DFT results

GdY₂Sc₂ZrO₁₂ (Cm) by PBE0 -> maximum on-site magnetic moment 6.85 μB, μ_0M 0.00 T, E(lowest non-FM order) − E(FM) -1 meV per magnetic atom
Pt₂PdCo(102) surface (P4/mmm) by RPBE -> ΔE_ads of undissociated O₂ at the RPBE level -0.58 eV
In₃Mg₂₀Nd₆ (R-3m) by r²SCAN -> bulk modulus B_0 44 GPa
Bi₂Ge₂S₅ (P-3m1) by r2SCAN+rVV10 -> theoretical density 5.75 g/cm3, energy relative to competing phases 84 meV/atom, energy of cohesion 3.46 eV per atom
W₃Ni₂O₈ (P6₃mc) by r2SCAN+U -> volume 11.1 Å³ per atom
Pu₂Ba₃O₇(100) surface (Cmc2₁), slab: large by the study of adsorption in HSE06 (starting from r2SCAN+rVV10's structures) -> CO adsorption energy (HSE06) -0.90 eV
ZnNiC₄N₄ (P4₂/mcm) by r²SCAN -> theoretical density 2.13 g/cm3, energy relative to competing phases 239 meV/atom, energy of cohesion 5.41 eV per atom
Ir₂OsTa (P4/mmm) by r²SCAN -> volume 14.8 Å³ per atom
Ca3BiI3 (Pm-3m) by r2SCAN+rVV10 -> theoretical density 4.57 g/cm3, energy relative to competing phases 10 meV/atom, energy of cohesion 3.52 eV per atom
Tl₃PO₄ (P6₃) by DD-RSH-CAM with spin-orbit coupling -> calculated minimum direct energy gap less the fundamental gap with the dielectric-dependent range-separated hybrid DD-RSH-CAM 0.41 eV
AgSb₂O₆ (C2/m) by r²SCAN -> shear modulus G 41 GPa, modulus of elasticity 110 GPa
NbPdTe5 (Cmcm), neutral Te vacancy, Te-rich by r2SCAN+rVV10 -> E_f 1.63 eV
Cu2O (Pn-3m) by r²SCAN -> shear modulus G 7 GPa, modulus of elasticity 22 GPa; vs lab value: shear modulus = 10.35 GPa (cuprite), Young's modulus = 30.12 GPa (cuprite, 293 K)
Cu11Se6 (P-1), element: Cu, temperature: 600, vacancies: 0 by PET-MAD corrected by r2SCAN, by classical dynamics (remark: from a line fitted to a curved Arrhenius plot) -> Cu diffusion activation energy E_a (pristine crystal, MD with a DFT-corrected MLIP) 0.31 eV
BaSrCuScO3Te (P4/nmm), (001) surface by HSE06, as a correction to r2SCAN+rVV10 -> HSE06-calculated ionization energy (IE) 2.18 eV, E_vac − E_CBM (HSE06, most stable face) -0.19 eV
Ru₂LaP₂ (Immm) by r²SCAN -> theoretical density 7.22 g/cm3, energy relative to competing phases 19 meV/atom, energy of cohesion 5.79 eV per atom, N(E_F) 0.48 per eV per atom